{"compound": "alpha-alumina", "system": "C-Cu pair (C_O–Cuᵢ), charge 0, spin 1/2, about C1 symmetry, nucleus: Al with 5 O at 1.87 to 2.04 Å and 1 C at 1.97 Å, 3.55 Å from the atom with the most spin", "method": "HSE06", "remark": "the isotropic part lacks core polarization", "smallest-magnitude principal value of the ²⁷Al hyperfine tensor [MHz]": 38.3, "principal ²⁷Al hyperfine coupling of second-largest magnitude [MHz]": 38.4, "largest-magnitude principal value of the ²⁷Al hyperfine tensor [MHz]": 50.0}
{"compound": "aluminum nitride", "system": "vanadium atom occupying an Al lattice site, charge +1, spin 1/2, about Cs symmetry, nucleus: Al with 4 N at 1.87 to 1.93 Å, 3.07 Å from the atom with the most spin, mean of 2 alike", "method": "HSE06", "remark": "sensitive to the k-mesh; the isotropic part lacks core polarization", "smallest-magnitude principal value of the ²⁷Al hyperfine tensor [MHz]": 12.8, "principal ²⁷Al hyperfine coupling of second-largest magnitude [MHz]": 13.3, "largest-magnitude principal value of the ²⁷Al hyperfine tensor [MHz]": 16.9}